First-principles data

| compound | symmetry | theory | Slack-model lattice thermal conductivity κL at room temperature [W/mK] |
|---|---|---|---|
| RuP4 | C2221 | Slack's formula on r2SCAN's elastic constants | 42.2 |
| MgHgTe2 | I-42d | Slack's formula on r2SCAN+rVV10's elastic constants | 0.7 |
| Al2GeS | I-42d | Slack's formula on r2SCAN's elastic constants | 8.5 |
| Zn2SeS | P3m1 | Slack's formula on r2SCAN+rVV10's elastic constants | 5.84 |